LiSrSbS3 [P21/c] by r2SCAN => modulus of rigidity (G) 17 GPa, E 42 GPa
Cs₂MgSnTe₄ [I-42m, no. 121] by r2SCAN+rVV10 => modulus of rigidity (G) 11 GPa, E 28 GPa
RbLiCdSe₂ [I-4m2, no. 119] by r2SCAN => modulus of rigidity (G) 13 GPa, E 34 GPa
chromous orthosilicate [Fddd, no. 70] by r2SCAN => modulus of rigidity (G) 69 GPa, E 173 GPa
Nd₃AlO₆ [Cmc2₁, no. 36] by r2SCAN => modulus of rigidity (G) 59 GPa
Swarts reagent [Ama2, no. 40] by r2SCAN+D4 => modulus of rigidity (G) 9 GPa, E 24 GPa
KNa2PS4 [P-421c] by r2SCAN => modulus of rigidity (G) 16.3 GPa, E 39.9 GPa
HfTeS [P3m1, no. 156] by LDA => modulus of rigidity (G) 23 GPa, E 56 GPa